Computed values

At the RPBE level, an added Co atom in NiSi₂ (No. 225) (kick-out configuration on an Ni site) (remark: not checked against measurements; a lower pair with a displaced host atom isn't counted; the real crystal may never be dilute in its defects) shows a ΔEf relative to the most stable Co site (Ni-rich limit set by E_f = 0 for a native defect) of 1.54 eV, a ΔEf relative to the most stable Co site (Si-rich limit set by E_f = 0 for a native defect) of 2.86 eV and a formation energy relative to the most stable Co site, at the midpoint of the chemical potential range of 2.20 eV.